Relaxed structures from a DFT study of NiCp(NO) adsorbed on Ni/Si-terminated NiSi(111) precovered with 4.3 I per nm²

They can include metastable forms and reference structures, such as a clean host or a free molecule. Learned potentials proposed many of the starting structures, and made any amorphous part.

A slab (C5H5I5NNi43OSi48), relaxed in rev-vdW-DF2 with the first 51 atoms held:
108
Lattice="12.2077 0 0 -3.6401 9.4845 0 0 0 27.5" pbc="T T F"
Si 10.925 0.632 6
Si 5.643 3.794 6
Si 0.36 6.955 6
Ni 10.224 2.833 6.214
Ni 4.942 5.995 6.214
Ni -0.341 9.156 6.214
Si 5.426 0.475 6.349
Si 0.144 3.637 6.349
Si 7.069 6.798 6.349
Si 1.746 1.488 6.425
Si 8.671 4.65 6.425
Si 3.389 7.811 6.425
Ni 3.874 2.291 6.56
Ni -1.409 5.453 6.56
Ni 5.516 8.614 6.56
Si 8.455 1.331 6.774
Si 3.172 4.492 6.774
Si -2.11 7.654 6.774
Ni 6.365 2.25 7.511
Ni 1.083 5.412 7.511
Ni 8.008 8.573 7.511
Ni -0.119 1.743 7.78
Ni 6.806 4.905 7.78
Ni 1.523 8.066 7.78
Si 9.998 2.662 8.517
Si 4.716 5.824 8.517
Si -0.567 8.985 8.517
Ni 2.372 1.702 8.731
Ni 9.297 4.863 8.731
Ni 4.015 8.025 8.731
Si 6.102 0.357 8.942
Si 4.499 2.505 8.866
Si 0.82 3.518 8.942
Si -0.783 5.667 8.866
Si 7.745 6.68 8.942
Si 6.142 8.828 8.866
Ni 8.229 1.16 9.077
Ni 2.947 4.321 9.077
Ni -2.336 7.483 9.077
Si 0.603 0.2 9.291
Si 7.528 3.361 9.291
Si 2.246 6.522 9.291
Ni 10.721 1.119 10.028
Ni 5.438 4.28 10.028
Ni 0.156 7.441 10.028
Ni 4.236 0.612 10.296
Ni -1.046 3.773 10.296
Ni 5.879 6.934 10.296
Si 2.147 1.531 11.033
Si 9.072 4.692 11.033
Si 3.789 7.854 11.033
Ni 6.714 0.579 11.246
Ni 8.374 6.904 11.181
Ni 1.398 3.735 11.333
Si 8.859 1.388 11.389
Si 5.187 2.401 11.356
Si 3.579 4.577 11.409
Si -1.687 7.698 11.432
Si 6.822 8.706 11.426
Si -0.131 5.566 11.452
Ni -3.234 9.456 11.52
Ni 7.316 3.205 11.614
Ni 2.034 6.333 11.59
Si -0.379 2.171 11.807
Si 6.636 5.413 11.793
Si 1.298 8.553 11.854
Ni 3.339 2.64 12.649
Ni 9.736 3.168 12.623
Ni 4.456 6.322 12.7
Ni -0.826 9.456 12.743
Ni -2.031 5.841 12.84
Ni 4.933 8.943 12.765
Si 8.194 6.748 13.545
Si 6.553 0.277 13.599
Ni 5.726 2.461 13.566
Ni 7.396 8.934 13.617
Si 1.093 3.402 13.652
Ni 0.491 5.654 13.681
Si 0.881 0.358 13.825
Si 9.429 1.182 13.985
Si 7.824 3.026 14.015
Si 4.353 4.303 14.007
Ni 6.485 5.104 14.007
Si 2.565 6.515 14
Ni -0.632 1.975 14.063
Si -1.013 7.457 14.112
Ni 1.125 8.298 14.107
Si -1.216 4.247 14.237
Si 5.839 7.386 14.272
Si 4.062 1.135 14.37
N 2.638 3.228 14.574
O 2.969 2.066 15.379
Ni 2.849 4.838 15.636
I 7.436 4.386 16.314
I -2.151 7.634 16.439
I 10.946 3.019 16.533
I 1.224 9.396 16.603
I 5.754 8.307 16.66
H 2.875 7.264 17.07
C 2.828 6.188 17.196
C 1.634 5.395 17.346
H 0.612 5.762 17.274
C 3.964 5.328 17.377
H 5.001 5.637 17.356
C 2.046 4.062 17.548
H 1.402 3.192 17.623
C 3.482 4.017 17.565
H 4.085 3.117 17.66

A slab (C5H5I5NNi43OSi48), relaxed in rev-vdW-DF2 with the first 51 atoms held:
108
Lattice="12.2077 0 0 -3.6401 9.4845 0 0 0 27.5" pbc="T T F"
Si 10.925 0.632 6
Si 5.643 3.794 6
Si 0.36 6.955 6
Ni 10.224 2.833 6.214
Ni 4.942 5.995 6.214
Ni -0.341 9.156 6.214
Si 5.426 0.475 6.349
Si 0.144 3.637 6.349
Si 7.069 6.798 6.349
Si 1.746 1.488 6.425
Si 8.671 4.65 6.425
Si 3.389 7.811 6.425
Ni 3.874 2.291 6.56
Ni -1.409 5.453 6.56
Ni 5.516 8.614 6.56
Si 8.455 1.331 6.774
Si 3.172 4.492 6.774
Si -2.11 7.654 6.774
Ni 6.365 2.25 7.511
Ni 1.083 5.412 7.511
Ni 8.008 8.573 7.511
Ni -0.119 1.743 7.78
Ni 6.806 4.905 7.78
Ni 1.523 8.066 7.78
Si 9.998 2.662 8.517
Si 4.716 5.824 8.517
Si -0.567 8.985 8.517
Ni 2.372 1.702 8.731
Ni 9.297 4.863 8.731
Ni 4.015 8.025 8.731
Si 6.102 0.357 8.942
Si 4.499 2.505 8.866
Si 0.82 3.518 8.942
Si -0.783 5.667 8.866
Si 7.745 6.68 8.942
Si 6.142 8.828 8.866
Ni 8.229 1.16 9.077
Ni 2.947 4.321 9.077
Ni -2.336 7.483 9.077
Si 0.603 0.2 9.291
Si 7.528 3.361 9.291
Si 2.246 6.522 9.291
Ni 10.721 1.119 10.028
Ni 5.438 4.28 10.028
Ni 0.156 7.441 10.028
Ni 4.236 0.612 10.296
Ni -1.046 3.773 10.296
Ni 5.879 6.934 10.296
Si 2.147 1.531 11.033
Si 9.072 4.692 11.033
Si 3.789 7.854 11.033
Ni 8.354 6.886 11.237
Ni 6.683 0.549 11.316
Si 8.842 1.327 11.386
Si 5.185 2.379 11.407
Ni 1.391 3.722 11.364
Si 3.533 4.501 11.351
Si -1.718 7.677 11.367
Si -0.132 5.534 11.512
Si 6.778 8.684 11.544
Ni 7.321 3.146 11.565
Ni 1.998 6.311 11.584
Ni -3.288 9.466 11.583
Si -0.353 2.196 11.801
Si 6.656 5.373 11.781
Si 1.3 8.529 11.796
Ni 4.55 6.278 12.423
Ni 9.763 3.137 12.579
Ni -0.798 9.445 12.571
Ni 3.304 2.593 12.754
Ni -2.039 5.811 12.839
Ni 4.855 8.944 12.914
Ni 5.755 2.478 13.631
Si 8.125 6.612 13.645
Ni 0.377 5.736 13.747
Si 2.735 6.79 13.739
Si 4.307 4.314 13.806
Ni 7.271 8.819 13.841
Si 0.903 0.071 13.881
Si 1.41 3.2 13.856
Si 9.388 1.277 13.961
Si 7.851 3.247 13.963
Ni 6.41 5.038 13.996
Si -1.207 7.587 13.986
Ni 1.064 8.249 14.029
Si 6.576 0.299 14.121
Ni -0.515 1.933 14.055
Si 4.096 1.024 14.25
Si -1.251 4.171 14.27
Si 5.626 7.198 14.301
N 3.072 5.281 14.711
O 1.748 4.585 14.961
Ni 4.668 5.78 15.872
I 10.957 0.739 16.29
I 0.158 7.313 16.29
I 3.029 1.508 16.528
I 9.87 4.38 16.597
I 6.976 0.461 16.71
H 7.255 5.667 16.991
C 6.197 5.663 17.243
H 5.697 3.47 17.305
C 5.383 4.504 17.439
C 5.381 6.833 17.501
H 5.714 7.867 17.468
C 4.076 4.954 17.773
C 4.073 6.386 17.825
H 3.207 4.316 17.92
H 3.219 7.022 18.042

A slab (C5H5I5NNi43OSi48), relaxed in rev-vdW-DF2 with the first 51 atoms held:
108
Lattice="12.2077 0 0 -3.6401 9.4845 0 0 0 27.5" pbc="T T F"
Si 10.925 0.632 6
Si 5.643 3.794 6
Si 0.36 6.955 6
Ni 10.224 2.833 6.214
Ni 4.942 5.995 6.214
Ni -0.341 9.156 6.214
Si 5.426 0.475 6.349
Si 0.144 3.637 6.349
Si 7.069 6.798 6.349
Si 1.746 1.488 6.425
Si 8.671 4.65 6.425
Si 3.389 7.811 6.425
Ni 3.874 2.291 6.56
Ni -1.409 5.453 6.56
Ni 5.516 8.614 6.56
Si 8.455 1.331 6.774
Si 3.172 4.492 6.774
Si -2.11 7.654 6.774
Ni 6.365 2.25 7.511
Ni 1.083 5.412 7.511
Ni 8.008 8.573 7.511
Ni -0.119 1.743 7.78
Ni 6.806 4.905 7.78
Ni 1.523 8.066 7.78
Si 9.998 2.662 8.517
Si 4.716 5.824 8.517
Si -0.567 8.985 8.517
Ni 2.372 1.702 8.731
Ni 9.297 4.863 8.731
Ni 4.015 8.025 8.731
Si 6.102 0.357 8.942
Si 4.499 2.505 8.866
Si 0.82 3.518 8.942
Si -0.783 5.667 8.866
Si 7.745 6.68 8.942
Si 6.142 8.828 8.866
Ni 8.229 1.16 9.077
Ni 2.947 4.321 9.077
Ni -2.336 7.483 9.077
Si 0.603 0.2 9.291
Si 7.528 3.361 9.291
Si 2.246 6.522 9.291
Ni 10.721 1.119 10.028
Ni 5.438 4.28 10.028
Ni 0.156 7.441 10.028
Ni 4.236 0.612 10.296
Ni -1.046 3.773 10.296
Ni 5.879 6.934 10.296
Si 2.147 1.531 11.033
Si 9.072 4.692 11.033
Si 3.789 7.854 11.033
Ni 6.703 0.556 11.255
Ni 1.392 3.74 11.299
Ni 8.361 6.907 11.268
Si 8.858 1.367 11.409
Si 5.169 2.376 11.429
Si 3.538 4.489 11.369
Si -0.15 5.557 11.434
Si -1.71 7.728 11.384
Si 6.801 8.714 11.424
Ni 7.319 3.15 11.527
Ni 0.369 0.032 11.63
Ni 1.999 6.316 11.564
Si -0.325 2.224 11.831
Si 6.638 5.377 11.79
Si 1.293 8.543 11.792
Ni 4.509 6.279 12.454
Ni 9.739 3.106 12.716
Ni -0.821 9.482 12.676
Ni 3.26 2.614 12.799
Ni -2.027 5.798 12.809
Ni 4.923 8.959 12.806
Ni 5.799 2.534 13.617
Ni 0.415 5.775 13.61
Si 6.555 0.285 13.664
Si 8.148 6.586 13.652
Ni 7.305 8.752 13.669
Si 4.333 4.322 13.825
Si 2.651 6.58 13.808
Si 7.852 3.471 13.869
Si 1.369 3.547 13.956
Ni 6.384 5.117 14.02
Si -1.137 7.555 13.971
Ni 1.142 8.254 14.012
Si -2.774 9.353 14.043
Si 9.538 1.128 14.063
Ni -0.434 1.864 14.071
Si 4.19 1.049 14.28
Si -1.116 4.166 14.261
Si 5.617 7.275 14.265
N 3.178 5.193 14.902
O 2.14 4.289 15.408
Ni 4.8 5.902 15.912
I 0.348 7.213 16.247
I 8.287 1.045 16.39
I 0.192 0.956 16.454
I 10.185 4.38 16.634
I 4.001 1.522 16.745
H 7.461 5.766 16.909
C 6.418 5.844 17.209
H 6.063 8.079 17.212
C 5.67 7.076 17.36
H 5.828 3.712 17.536
C 5.567 4.765 17.571
C 4.357 6.739 17.801
C 4.293 5.312 17.907
H 3.548 7.438 17.995
H 3.403 4.734 18.151

A slab (C5H5I5NNi43OSi48), relaxed in rev-vdW-DF2 with the first 51 atoms held:
108
Lattice="12.2077 0 0 -3.6401 9.4845 0 0 0 27.5" pbc="T T F"
Si 10.925 0.632 6
Si 5.643 3.794 6
Si 0.36 6.955 6
Ni 10.224 2.833 6.214
Ni 4.942 5.995 6.214
Ni -0.341 9.156 6.214
Si 5.426 0.475 6.349
Si 0.144 3.637 6.349
Si 7.069 6.798 6.349
Si 1.746 1.488 6.425
Si 8.671 4.65 6.425
Si 3.389 7.811 6.425
Ni 3.874 2.291 6.56
Ni -1.409 5.453 6.56
Ni 5.516 8.614 6.56
Si 8.455 1.331 6.774
Si 3.172 4.492 6.774
Si -2.11 7.654 6.774
Ni 6.365 2.25 7.511
Ni 1.083 5.412 7.511
Ni 8.008 8.573 7.511
Ni -0.119 1.743 7.78
Ni 6.806 4.905 7.78
Ni 1.523 8.066 7.78
Si 9.998 2.662 8.517
Si 4.716 5.824 8.517
Si -0.567 8.985 8.517
Ni 2.372 1.702 8.731
Ni 9.297 4.863 8.731
Ni 4.015 8.025 8.731
Si 6.102 0.357 8.942
Si 4.499 2.505 8.866
Si 0.82 3.518 8.942
Si -0.783 5.667 8.866
Si 7.745 6.68 8.942
Si 6.142 8.828 8.866
Ni 8.229 1.16 9.077
Ni 2.947 4.321 9.077
Ni -2.336 7.483 9.077
Si 0.603 0.2 9.291
Si 7.528 3.361 9.291
Si 2.246 6.522 9.291
Ni 10.721 1.119 10.028
Ni 5.438 4.28 10.028
Ni 0.156 7.441 10.028
Ni 4.236 0.612 10.296
Ni -1.046 3.773 10.296
Ni 5.879 6.934 10.296
Si 2.147 1.531 11.033
Si 9.072 4.692 11.033
Si 3.789 7.854 11.033
Ni 6.703 0.556 11.255
Ni 1.391 3.74 11.299
Ni 8.36 6.907 11.269
Si 8.858 1.368 11.409
Si 5.169 2.376 11.43
Si 3.538 4.489 11.368
Si -0.151 5.558 11.434
Si -1.71 7.728 11.385
Si 6.801 8.714 11.422
Ni 7.319 3.151 11.527
Ni 0.37 0.033 11.63
Ni 1.999 6.316 11.564
Si -0.326 2.225 11.831
Si 6.637 5.377 11.792
Si 1.293 8.543 11.792
Ni 4.509 6.279 12.452
Ni 9.738 3.107 12.717
Ni -0.821 9.482 12.676
Ni 3.26 2.614 12.798
Ni -2.028 5.799 12.809
Ni 4.923 8.961 12.804
Ni 5.799 2.536 13.617
Ni 0.415 5.776 13.608
Si 6.555 0.286 13.663
Si 8.148 6.586 13.655
Ni 7.305 8.753 13.667
Si 4.332 4.322 13.826
Si 2.652 6.583 13.807
Si 7.85 3.476 13.869
Si 1.367 3.546 13.953
Ni 6.381 5.121 14.025
Si -1.136 7.555 13.974
Ni 1.142 8.254 14.013
Si -2.774 9.353 14.043
Si 9.54 1.129 14.061
Ni -0.433 1.865 14.071
Si 4.19 1.05 14.279
Si -1.117 4.168 14.261
Si 5.615 7.279 14.262
N 3.174 5.193 14.9
O 2.134 4.292 15.405
Ni 4.785 5.921 15.911
I 0.347 7.225 16.252
I 8.293 1.055 16.388
I 0.195 0.958 16.454
I 10.192 4.384 16.636
I 4.001 1.532 16.742
H 7.423 5.662 16.958
H 6.17 8.071 17.127
C 6.383 5.82 17.238
C 5.71 7.102 17.31
C 5.46 4.819 17.637
H 5.655 3.751 17.66
C 4.371 6.871 17.75
C 4.216 5.46 17.923
H 3.605 7.629 17.895
H 3.289 4.951 18.181

A slab (C5H5I5NNi43OSi48), relaxed in rev-vdW-DF2 with the first 51 atoms held:
108
Lattice="12.2077 0 0 -3.6401 9.4845 0 0 0 27.5" pbc="T T F"
Si 10.925 0.632 6
Si 5.643 3.794 6
Si 0.36 6.955 6
Ni 10.224 2.833 6.214
Ni 4.942 5.995 6.214
Ni -0.341 9.156 6.214
Si 5.426 0.475 6.349
Si 0.144 3.637 6.349
Si 7.069 6.798 6.349
Si 1.746 1.488 6.425
Si 8.671 4.65 6.425
Si 3.389 7.811 6.425
Ni 3.874 2.291 6.56
Ni -1.409 5.453 6.56
Ni 5.516 8.614 6.56
Si 8.455 1.331 6.774
Si 3.172 4.492 6.774
Si -2.11 7.654 6.774
Ni 6.365 2.25 7.511
Ni 1.083 5.412 7.511
Ni 8.008 8.573 7.511
Ni -0.119 1.743 7.78
Ni 6.806 4.905 7.78
Ni 1.523 8.066 7.78
Si 9.998 2.662 8.517
Si 4.716 5.824 8.517
Si -0.567 8.985 8.517
Ni 2.372 1.702 8.731
Ni 9.297 4.863 8.731
Ni 4.015 8.025 8.731
Si 6.102 0.357 8.942
Si 4.499 2.505 8.866
Si 0.82 3.518 8.942
Si -0.783 5.667 8.866
Si 7.745 6.68 8.942
Si 6.142 8.828 8.866
Ni 8.229 1.16 9.077
Ni 2.947 4.321 9.077
Ni -2.336 7.483 9.077
Si 0.603 0.2 9.291
Si 7.528 3.361 9.291
Si 2.246 6.522 9.291
Ni 10.721 1.119 10.028
Ni 5.438 4.28 10.028
Ni 0.156 7.441 10.028
Ni 4.236 0.612 10.296
Ni -1.046 3.773 10.296
Ni 5.879 6.934 10.296
Si 2.147 1.531 11.033
Si 9.072 4.692 11.033
Si 3.789 7.854 11.033
Ni 6.713 0.552 11.227
Ni 8.354 6.906 11.228
Ni 1.396 3.752 11.314
Si 8.857 1.379 11.407
Si 5.207 2.387 11.393
Si 3.574 4.579 11.386
Si -1.696 7.716 11.413
Si 6.799 8.717 11.399
Ni 7.321 3.159 11.548
Si -0.116 5.573 11.465
Ni 0.387 0.018 11.572
Ni 2.032 6.338 11.591
Si -0.352 2.201 11.818
Si 6.613 5.377 11.787
Si 1.284 8.555 11.851
Ni 3.354 2.657 12.613
Ni 2.842 0.041 12.651
Ni 9.707 3.116 12.741
Ni 4.423 6.327 12.688
Ni -2.003 5.783 12.785
Ni 4.921 8.991 12.817
Si 6.537 0.35 13.605
Ni 5.754 2.561 13.625
Si 1.039 3.456 13.64
Si 8.195 6.626 13.585
Ni 7.393 8.865 13.573
Ni 0.454 5.68 13.745
Si 7.798 3.462 13.876
Si 2.527 6.644 13.947
Si 4.249 4.331 14.017
Ni 6.355 5.156 14.005
Si -1.096 7.551 13.973
Si -2.7 9.46 13.992
Si 9.484 1.142 14.103
Ni -0.541 1.885 14.068
Ni 1.067 8.372 14.102
Si 5.835 7.389 14.199
Si 4.071 1.181 14.335
Si -1.311 4.236 14.368
N 2.637 3.278 14.484
O 3.006 2.155 15.331
Ni 2.449 4.912 15.537
I 0.16 0.938 16.423
I 8.415 1.264 16.458
I 9.943 4.856 16.635
I 0.769 9.294 16.624
I 6.16 7.086 16.674
H 0.477 6.451 16.914
H 3.096 7.189 17.048
C 1.319 5.79 17.092
C 2.712 6.176 17.134
C 1.243 4.4 17.347
H 0.336 3.804 17.362
C 3.472 4.998 17.427
C 2.563 3.915 17.545
H 4.549 4.934 17.54
H 2.838 2.873 17.689

A slab (C5H5I5NNi43OSi48), relaxed in rev-vdW-DF2 with the first 51 atoms held:
108
Lattice="12.2077 0 0 -3.6401 9.4845 0 0 0 27.5" pbc="T T F"
Si 10.925 0.632 6
Si 5.643 3.794 6
Si 0.36 6.955 6
Ni 10.224 2.833 6.214
Ni 4.942 5.995 6.214
Ni -0.341 9.156 6.214
Si 5.426 0.475 6.349
Si 0.144 3.637 6.349
Si 7.069 6.798 6.349
Si 1.746 1.488 6.425
Si 8.671 4.65 6.425
Si 3.389 7.811 6.425
Ni 3.874 2.291 6.56
Ni -1.409 5.453 6.56
Ni 5.516 8.614 6.56
Si 8.455 1.331 6.774
Si 3.172 4.492 6.774
Si -2.11 7.654 6.774
Ni 6.365 2.25 7.511
Ni 1.083 5.412 7.511
Ni 8.008 8.573 7.511
Ni -0.119 1.743 7.78
Ni 6.806 4.905 7.78
Ni 1.523 8.066 7.78
Si 9.998 2.662 8.517
Si 4.716 5.824 8.517
Si -0.567 8.985 8.517
Ni 2.372 1.702 8.731
Ni 9.297 4.863 8.731
Ni 4.015 8.025 8.731
Si 6.102 0.357 8.942
Si 4.499 2.505 8.866
Si 0.82 3.518 8.942
Si -0.783 5.667 8.866
Si 7.745 6.68 8.942
Si 6.142 8.828 8.866
Ni 8.229 1.16 9.077
Ni 2.947 4.321 9.077
Ni -2.336 7.483 9.077
Si 0.603 0.2 9.291
Si 7.528 3.361 9.291
Si 2.246 6.522 9.291
Ni 10.721 1.119 10.028
Ni 5.438 4.28 10.028
Ni 0.156 7.441 10.028
Ni 4.236 0.612 10.296
Ni -1.046 3.773 10.296
Ni 5.879 6.934 10.296
Si 2.147 1.531 11.033
Si 9.072 4.692 11.033
Si 3.789 7.854 11.033
Ni 6.705 0.559 11.247
Ni 1.439 3.739 11.203
Ni 8.354 6.91 11.255
Si 8.852 1.374 11.408
Si 3.584 4.528 11.424
Si -0.111 5.548 11.447
Si -1.705 7.707 11.404
Si 6.813 8.72 11.414
Si 5.156 2.39 11.454
Ni 2.035 6.304 11.541
Ni 0.387 0.049 11.615
Ni 7.308 3.176 11.58
Si -0.308 2.245 11.794
Si 6.609 5.386 11.769
Si 1.29 8.528 11.835
Ni 2.811 0.006 12.63
Ni 9.77 3.156 12.618
Ni 4.431 6.27 12.727
Ni -1.998 5.781 12.787
Ni 4.933 8.934 12.809
Ni 3.252 2.679 12.855
Si 6.56 0.295 13.61
Si 1.249 3.562 13.57
Si 8.18 6.559 13.635
Ni 7.363 8.809 13.609
Ni 5.782 2.53 13.657
Ni 0.455 5.745 13.667
Ni 6.421 5.021 13.946
Si 2.521 6.646 13.856
Si 9.489 1.207 13.967
Ni -0.521 1.903 13.992
Si 7.884 3.271 13.966
Si -1.089 7.51 13.999
Si -2.727 9.33 14.023
Si 4.263 4.288 14.148
Ni 1.064 8.319 14.086
Si 4.169 1.075 14.186
Si -1.139 4.191 14.278
Si 5.828 7.283 14.265
I 0.532 1.222 16.27
I 4.28 0.061 16.541
I 3.302 4.421 16.524
H 7.687 1.006 16.71
I 10.436 4.582 16.666
I 5.556 7.64 16.723
H 6.176 3.248 16.91
C 7.786 1.78 17.468
C 6.987 2.96 17.575
C 8.701 1.764 18.564
C 7.409 3.675 18.736
H 9.437 0.99 18.769
H 6.983 4.607 19.098
Ni 6.722 1.759 19.278
C 8.468 2.934 19.349
N 5.638 0.951 20.156
H 8.99 3.204 20.264
O 4.844 0.359 20.78

A slab (I5Ni42Si48), relaxed in rev-vdW-DF2 with the first 51 atoms held:
95
Lattice="12.2077 0 0 -3.6401 9.4845 0 0 0 27.5" pbc="T T F"
Si 10.925 0.632 6
Si 5.643 3.794 6
Si 0.36 6.955 6
Ni 10.224 2.833 6.214
Ni 4.942 5.995 6.214
Ni -0.341 9.156 6.214
Si 5.426 0.475 6.349
Si 0.144 3.637 6.349
Si 7.069 6.798 6.349
Si 1.746 1.488 6.425
Si 8.671 4.65 6.425
Si 3.389 7.811 6.425
Ni 3.874 2.291 6.56
Ni -1.409 5.453 6.56
Ni 5.516 8.614 6.56
Si 8.455 1.331 6.774
Si 3.172 4.492 6.774
Si -2.11 7.654 6.774
Ni 6.365 2.25 7.511
Ni 1.083 5.412 7.511
Ni 8.008 8.573 7.511
Ni -0.119 1.743 7.78
Ni 6.806 4.905 7.78
Ni 1.523 8.066 7.78
Si 9.998 2.662 8.517
Si 4.716 5.824 8.517
Si -0.567 8.985 8.517
Ni 2.372 1.702 8.731
Ni 9.297 4.863 8.731
Ni 4.015 8.025 8.731
Si 6.102 0.357 8.942
Si 4.499 2.505 8.866
Si 0.82 3.518 8.942
Si -0.783 5.667 8.866
Si 7.745 6.68 8.942
Si 6.142 8.828 8.866
Ni 8.229 1.16 9.077
Ni 2.947 4.321 9.077
Ni -2.336 7.483 9.077
Si 0.603 0.2 9.291
Si 7.528 3.361 9.291
Si 2.246 6.522 9.291
Ni 10.721 1.119 10.028
Ni 5.438 4.28 10.028
Ni 0.156 7.441 10.028
Ni 4.236 0.612 10.296
Ni -1.046 3.773 10.296
Ni 5.879 6.934 10.296
Si 2.147 1.531 11.033
Si 9.072 4.692 11.033
Si 3.789 7.854 11.033
Ni 8.36 6.875 11.224
Ni 6.683 0.563 11.28
Ni 1.409 3.717 11.261
Si 8.839 1.335 11.38
Si 3.563 4.497 11.396
Si -1.715 7.69 11.362
Si 5.171 2.383 11.472
Si -0.134 5.538 11.486
Si 6.788 8.684 11.518
Ni 7.315 3.156 11.578
Ni 2.001 6.3 11.565
Ni -3.28 9.473 11.573
Si -0.328 2.209 11.797
Si 6.606 5.376 11.789
Si 1.339 8.524 11.794
Ni 4.493 6.286 12.499
Ni 9.752 3.136 12.579
Ni -0.779 9.464 12.561
Ni 3.271 2.639 12.802
Ni -2.023 5.815 12.823
Ni 4.866 8.951 12.866
Si 8.15 6.59 13.624
Ni 5.729 2.522 13.69
Si 1.243 3.453 13.662
Ni 0.423 5.676 13.727
Ni 7.351 8.857 13.748
Si 0.965 0.167 13.854
Si 2.612 6.42 13.852
Si 9.38 1.269 13.951
Ni -0.538 1.919 14.018
Si 7.834 3.259 13.973
Si 4.191 4.389 14.028
Ni 6.381 5.046 13.985
Si -1.215 7.605 13.968
Ni 1.086 8.201 13.987
Si 6.581 0.267 14.095
Si 5.773 7.244 14.249
Si 4.132 0.997 14.251
Si -1.232 4.163 14.271
I 10.962 0.717 16.228
I 0.166 7.167 16.229
I 9.814 4.369 16.548
I 3.189 1.492 16.555
I 3.474 9.466 16.625
